Compound, Symmetry, Case, Functional, Result
h-BN, "P63/mmc, No. 194", -1% isotropic strain within the (0001) plane, GFN1-xTB (tight binding), "energy relative to the unstrained cell 6.399 meV/atom; mean in-plane stress, positive in tension -11.41 GPa"
FePtNi6, "P4/mmm, No. 123", shear strain of +3.6% between the [110] and [001] directions, PET-OMat-S (machine-learned potential), energy relative to the unstrained cell 5.617 meV/atom; shear stress 4.338 GPa
MgSnO3, "R32, No. 155", +1.2% uniaxial strain parallel to [11-20], PET-OMat-S (machine-learned potential), "energy relative to the unstrained cell 1.028 meV/atom; uniaxial stress, positive in tension 2.350 GPa"
ordered HgS0.5Se0.5, "P3m1, No. 156", -3% isotropic strain within the (0001) plane, r2SCAN, "energy relative to the unstrained cell 13.09 meV/atom; mean in-plane stress, positive in tension -2.474 GPa"
WAs2, "C2/m, No. 12", +1.5% uniaxial strain parallel to [100], PET-OMat-S (machine-learned potential), "energy relative to the unstrained cell 2.246 meV/atom; uniaxial stress, positive in tension 2.757 GPa"
Fe2NiNO, "I4mm, No. 107", -0.8% isotropic strain within the (100) plane, SevenNet-0 (machine-learned potential), "energy relative to the unstrained cell 2.462 meV/atom; mean in-plane stress, positive in tension -5.107 GPa"
ordered MoS0.25Se1.75, "Cm, No. 8", +1.6% uniaxial strain parallel to [010], PET-OMat-S+D3(BJ) (machine-learned potential), "energy relative to the unstrained cell 2.435 meV/atom; uniaxial stress, positive in tension 2.442 GPa"
ordered Sn0.5Ge1.5SiN4, "Pm, No. 6", "+1.6% [010] uniaxial strain, lateral dimensions fixed", SevenNet-0 (machine-learned potential), "energy relative to the unstrained cell 3.336 meV/atom; uniaxial stress, positive in tension 5.251 GPa"
ordered Sn0.25Si0.25Ge0.5, "P31m, No. 157", "+3% biaxial strain parallel to (0001), zero out-of-plane strain", PET-OMat-S (machine-learned potential), "energy relative to the unstrained cell 18.63 meV/atom; mean in-plane stress, positive in tension 3.596 GPa"
VAl5, "R-3c, No. 167", -1% isotropic strain within the (0001) plane, PET-MAD-S 1.6 (machine-learned potential), "energy relative to the unstrained cell 2.105 meV/atom; mean in-plane stress, positive in tension -2.371 GPa"
orthorhombic CaTiO3, Pnma, -1% biaxial strain in the (001) plane, SevenNet-l3i5 (machine-learned potential), "energy relative to the unstrained cell 2.171 meV/atom; mean in-plane stress, positive in tension -3.045 GPa"
WMo2Si6, "C222, No. 21", +0.75% isotropic strain within the (010) plane, PBE, "energy relative to the unstrained cell 2.272 meV/atom; mean in-plane stress, positive in tension 3.577 GPa"